optB88-vdW gives Ir₂Ce (Fd3̄m, no. 227) a site-resolved spin magnetic moment of Ce of 0.12 μ_B.
DFT (PBEsol) predicts that CeNaP₂Se₆ (P2₁/c, no. 14) has a site-resolved spin magnetic moment of Ce of 0.96 μ_B.